When Ga2BaAs2 (phase not stated) is measured, the density is 5.53 g/cm³ (200 K, calculated from X-ray cell). Within r2SCAN meta-GGA, Ga2BaAs2 (P21/c) is found to have a density of 5.44 g cm⁻³, a ΔE vs. competing phases of -29 meV/atom and a cohesive energy of 3.49 eV atom⁻¹.

Within r2SCAN meta-GGA, Ag8Cu8Hg8Ge7MoS32 (I-4) is found to have a density of 5.57 g cm⁻³, a ΔE vs. competing phases of 34 meV/atom and a cohesive energy of 3.22 eV atom⁻¹.

Sr3Ag4Ga4 (Immm) was studied in r2SCAN meta-GGA, where its density equals 6.05 g cm⁻³, its ΔE vs. competing phases equals 54 meV/atom, its cohesive energy equals 2.93 eV atom⁻¹ and its density of states at the Fermi level equals 0.48 per eV per atom.

Tl2CN2 (P-1) was studied in r2SCAN+rVV10, where its density equals 7.60 g cm⁻³, its ΔE vs. competing phases equals 83 meV/atom and its cohesive energy equals 4.34 eV atom⁻¹.